[r2SCAN meta-GGA] GaSnTe2 in P4/mmm, (110) surface, 6.1 Å film: mean distance to the nearest neighbour = 2.883 Å, distance between the film's outermost nuclei = 3.381 Å, shortest distance between two atoms = 2.808 Å
[revPBE] ordered MgS₀.₅Se₀.₅ in #119, P on the S site, 1/8 substitution (remark: doubtful): net spin moment of the cell = 0.333 μB, largest spin moment on one atom = 0.197 μB
[PET-OMat-S (machine-learned potential)] Na4BaS2I2 in P4/mmm: elastic constant C44 = 5.92 GPa, Poisson's ratio (Hill average) = 0.302
[GGA-PBE] Mo2SeTe3 in P-3m1, neutral Se-on-Te antisite (site 1 of 3), 36-atom cell: theoretical widest gap near the Fermi level = 0.323 eV, theoretical gap between filled and empty levels = 0.323 eV
[rVV10] 1T-CrTe₂ in #164, sheet, 1 ML: cleavage energy = 0.57 J/m2
[GGA-PBEsol] (0 0 1) Pd₃Ti₂ surface in #63, film thickness 9.1 Å: density of states within about 0.2 eV of the Fermi level = 0.901 states/eV per atom
[revPBE] ordered InGa₀.₅Al₀.₅O₃ in #187, neutral interstitial H, 30-atom supercell: theoretical widest gap near the Fermi level = 1.765 eV, theoretical gap between filled and empty levels = 0.000 eV
[DFT-LDA] ordered Mg₀.₂Hg₀.₂Zn₀.₆S in #160: theoretical smallest direct gap = 0.784 eV
[GGA-PBE] ordered Hg₀.₈Zn₀.₂S in #160: energy of formation = -0.26 eV/atom
[DFT-LDA] MoN₂Ti in #187: density of states within about 0.2 eV of the Fermi level = 0.350 states/eV per atom, mean Fermi velocity = 2.082 10⁵ m/s
[GGA-PBE] MnO₄Ru in #65 (remark: doubtful): net moment = 0.24 μB/atom
[PBE+D4] ordered ZnSe₀.₁₂₅S₀.₃₇₅Te₀.₅ in #119: mean electron mass = 0.11 m_e
[GGA-PBE] ordered CdS₀.₂Se₀.₄Te₀.₄ in #160: energy of formation = -0.53 eV/atom
[GGA-PBEsol] ordered Zn₀.₅Cd₀.₅In₂O₄ in #216: transverse speed of sound in a polycrystal = 2.728 km/s, elastic Debye temperature = 384.5 K
[GGA-PBE] Bi₃Ge₂ScSe₄Te₄ in #25: energy of formation = -0.31 eV/atom
[MACE-MPA-0 (machine-learned potential)] CSi₇ in #6: volume = 17.5 Å³/atom
[GGA-PBEsol] VNi2, (001) film, about 8 Å thick, with Pt for the outermost Ni: density of states within about 0.2 eV of the Fermi level = 1.074 states/eV per atom
[SevenNet-0 (machine-learned potential)] S₂Si₂VY in #99: volume = 17.3 Å³/atom
[DFT-LDA] Sn2GePb in P3m1, (11-20) surface, 6.7 Å film: density of states within about 0.2 eV of the Fermi level = 0.552 states/eV per atom
[GGA-PBE] AsIn₃NP in #156: density of states within about 0.2 eV of the Fermi level = 0.117 states/eV per atom
[HSE06 hybrid DFT] Li3NbS4 in P-43m: theoretical widest gap near the Fermi level = 3.796 eV, theoretical gap between filled and empty levels = 3.796 eV
[r2SCAN meta-GGA] ScNbB2 in Pmn21, (100) surface, 7.9 Å film: surface energy = 2.54 J/m2
[WC] MoNb, (100) film, t ≈ 8 Å, outermost Mo atoms replaced with Re: work function = 3.53 eV
[GGA-PBEsol] NaCl-type CsI, Cl on the I site, 1/16 substitution: substitution energy = -0.47 eV
[revPBE+D3(BJ)] wurtzite GaN in P63mc (remark: doubtful: it includes the strain energy of another functional's geometry): energy of formation = -0.46 eV/atom; vs measured: formation enthalpy -37.7 kcal/mol (standard heat of formation extracted from N2 equilibrium pressure curve, equilibrium N2 pressure)
[BLYP] FeLiP in #129, Mo on the Fe site, 1/8 substitution (remark: doubtful: it includes the strain energy of another functional's geometry): substitution energy = 1.06 eV
[GGA-PBEsol] Li2TaNbO6 in R3, neutral Li vacancy (site 2 of 2), 40-atom cell: mean outward shift of the defect site's first shell of neighbours = 0.104 Å, largest shift of a host atom = 0.128 Å
[GLLB-SC] ordered Si₀.₅Ge₀.₅ in #44: theoretical smallest direct gap = 1.525 eV
[SevenNet-l3i5 (machine-learned potential)] ordered Sn₀.₇₅Ge₀.₂₅O₂ in #25, neutral missing Sn atom (site 6 of 6), 24-atom simulation cell, with respect to the elemental phases: defect formation energy = 11.39 eV
[DFT-LDA] Pb2SeS in P4/mmm, (110) surface, 6.1 Å film: ionization energy = 4.74 eV
[PBE+D3(BJ)] alpha-Cl₃Ti: energy of formation = -1.72 eV/atom; vs measured: formation enthalpy -172.5 kcal/mol (BiI3 type, 298 K)
[r2SCAN meta-GGA] B₁₂Th in #225: volume = 8.4 Å³/atom